Computed values

tetragonal Ag2Bi2O2SSe (space group P4mm, tetragonal) was studied in HSE06+D3(BJ), where its electron effective mass equals 0.24 m_0. trigonal ScInGaAl3P6 (space group P3, trigonal) was studied in r²SCAN, where its electron effective mass equals 0.55 m_0. rhombohedral Cs3Cu3As2 (space group R-3m, rhombohedral) was studied in r²SCAN, where its electron effective mass equals 0.52 m_0. Within r²SCAN, orthorhombic MgY2O4 (space group Imma, orthorhombic) is found to have an electron effective mass of 0.44 m_0. trigonal Sr2GeN2F2 (space group P-3m1, trigonal) was studied in r²SCAN, where its electron effective mass equals 0.68 m_0. monoclinic PbCd3Se4 (space group Cm, monoclinic) was studied in GGA-PBEsol, where its electron effective mass equals 0.28 m_0. Within r2SCAN+D3(BJ)-ATM, cubic Ca2ScTaO6 (space group Fm-3m, cubic) is found to have an electron effective mass of 0.56 m_0. Ag2MgGeS2Se2 (space group Fmm2) was studied in MVS, where its electron effective mass equals 0.24 m_0.